PBE+U gives orthorhombic CsMn2F7 in Cmmm a maximum atom-resolved spin moment of 3.840 μB.
DFT (PBE) predicts that trigonal Ti3V3C4 in P3m1 has a magnetization M of 0.19 μB per atom.
DFT (PBEsol) gives RuNiSi4 in P4/mmm (+3% biaxial strain in the (110) plane, other dimensions held) a calculated energy gap of 0.00 eV.
DFT (PBEsol) predicts that monoclinic ZrTiSiGe in Pm has an average DOS within approximately ±0.2 eV of the Fermi level of 0.282 states/eV per atom.
r2SCAN meta-GGA predicts that SnC in Pmma has a cell volume per atom of 18.1 A^3/atom.
LAK predicts that orthorhombic HfWRu2 in Pmmm has a calculated energy gap of 0.00 eV.
r2SCAN meta-GGA predicts that NiIn3 in P63/mmc (remark: doubtful: it includes the strain energy of another functional's geometry) has a total-energy difference E − E_Immm of 140.1 meV atom⁻¹.
PET-OMat-S (machine-learned potential) gives Cs4LiFeBr8 in P4/mmm a polycrystalline shear modulus in the Voigt-Reuss-Hill approximation of 3.01 GPa, a Hill-averaged Young's modulus of 7.87 GPa, an elastic tensor component C11 of 11.46 GPa, an elastic tensor component C12 of 3.89 GPa, an elastic tensor component C13 of 3.65 GPa and an elastic tensor component C33 of 15.85 GPa.